Task: estimate the DFT-HSE06 result for La$_8$NbV$_7$O$_{32}$ (P1, triclinic).
Answer: calculated band gap 5.2 eV

Q: What does HSE06+D3 give for ZnPd$_7$Se$_{16}$O$_{40}$ (P$\bar{1}$, triclinic)?
A: The calculated band gap with spin-orbit coupling is 3.05 eV, the density is 4.93 g/cm³ and the energy above competing phases is 8 meV/atom.

Task: estimate the r²SCAN, against HSE06's band edges result for selenium-site arsenic (As$_{Se}$) in AgCuHgSiSe$_4$ (I$\bar{4}$, tetragonal).
Answer: defect's deepest level, from the nearer band edge 0.17 eV, defect's acceptor level, above the valence-band top 0.17 eV, defect's classical barrier to capture 0.60 eV and peak energy of the acceptor's emission 0.55 eV

Q: What does DFT-r2SCAN give for Ti$_2$TaMo$_2$(1 1 0) surface (I4/mmm, tetragonal) (remark: on (110), next to Mo and Ti)?
A: The energy of H2O's fragments side by side in r2SCAN is -3.43 eV.